Simulation summary

V2ScGdO8 (space group I-4m2, No. 119) | r2SCAN | saturation magnetization: 0.53 T
InAu2Sc2 (space group P4/mbm, No. 127) | r2SCAN | per-atom electron population of the occupied In(5p) states: 2.6 | occupied In 5p band center relative to the Fermi level: -2.70 eV
FeCo5 (space group P-62m) | r2SCAN | avg. Im ε_inter for λ from 800 to 2500 nm: 28
BiMn2O6As (space group Pnma, No. 62) | r²SCAN+U | bulk modulus B: 90 GPa
Ba3Zn2Bi4 (space group C2/m) | r²SCAN+rVV10 | real part of the relative permittivity at 633 nm: 11 | imaginary permittivity ε″ at 633 nm: 13
ErCeRb2Se4 (space group P2/m, No. 10) | r²SCAN+rVV10 shifted to the HSE06 gap (remark: 4f levels left out) | direct absorption edge (α = 1 μm⁻¹): 2.99 eV | theoretical absorption threshold measured from the band-gap energy: 0.15 eV | direct absorption edge (α = 10 μm⁻¹): 4.86 eV | coefficient of direct absorption for 589 nm light: 0.00 per μm | ideal solar conversion efficiency of a 0.5 micron thick PV cell without phonon-assisted absorption: 3.0 %
C24H22FeN4O2 (space group P-1, No. 2) | r²SCAN+rVV10 | average volume of nitrogen atoms by Bader partitioning: 14.1 Å^3 | average volume of hydrogen atoms by Bader partitioning: 6.1 Å^3 | average volume of iron atoms by Bader partitioning: 10.1 Å^3 | average volume of carbon atoms by Bader partitioning: 9.7 Å^3 | average volume of oxygen atoms by Bader partitioning: 18.0 Å^3
Sn3InSc2 (space group I41/amd, No. 141), recoil-free γ-ray resonance absorption by tin-119 | r2SCAN | site-averaged isomer shift δIS (CaSnO3 or SnO2 reference): 2.12 mm/s